Computed values

a-In–Ga–Zn–O with cation ratio In:Ga:Zn = 1:3:6, O atom (bonded to 1 Ga and 3 Zn; 3.35 Å from the defect) at an O vacancy (charge 0; the missing O was bonded to 2 Ga and 2 Zn; nearest metals Ga at 1.5 Å, Zn at 1.6 Å, Zn at 2.3 Å, Ga at 2.7 Å and Ga at 3.5 Å) by HSE06 on r²SCAN geometries (remark: such values missed their lab check; a learned potential made the glass; the sign means little, as η is near 1) → quadrupole coupling C_Q of ¹⁷O -2.16 MHz
In-Zn-O in the amorphous phase (In:Zn at. ratio 5:1), O atom (bonded to 3 In; 3.66 Å from the defect) at an O vacancy holding two H (charge +2; as one H on metal and a hydroxyl; the missing O was bonded to 3 In; nearest metals In at 2.0 Å, In at 2.1 Å, In at 2.3 Å, Zn at 3.4 Å and In at 3.6 Å) by HSE06 on r²SCAN geometries (remark: such values missed their lab check; a learned potential made the glass) → quadrupole coupling C_Q of ¹⁷O 5.11 MHz
amorphous form of Ga2O3, O atom (bonded to 3 Ga; 2.84 Å from the defect) at an O vacancy (charge +2; the missing O was bonded to 3 Ga; nearest metals Ga at 2.2 Å, Ga at 2.5 Å, Ga at 2.5 Å, Ga at 3.0 Å and Ga at 3.6 Å) by DFT-r2SCAN (remark: such values missed their lab check; a learned potential made the glass) → quadrupole coupling C_Q of ¹⁷O 6.56 MHz, field-gradient asymmetry η 0.40
a-In–Ga–Zn–O with cation ratio In:Ga:Zn = 4:1:1, O atom (bonded to 3 In and 1 Zn at 2.00 to 2.36 Å), quenched sample no. 6, free of defects by r²SCAN with semicore states (remark: such values missed their lab check; a learned potential made the glass) → quadrupole coupling C_Q of ¹⁷O 2.86 MHz